Q: What does SOGGA give for the neutral V_Co defect (site 2 of 3) in AlCo6Ge (space group P4/mmm) (relative to the pure elements, supercell of 32 atoms) (remark: doubtful: it includes the strain energy of another functional's geometry)?
A: The formation energy is 1.56 eV.

Task: estimate the r2SCAN result for the (100) face of Zn2Au2Mg3 (space group Cmmm) (d_slab = 10.1 Å).
Answer: electron work function 4.14 eV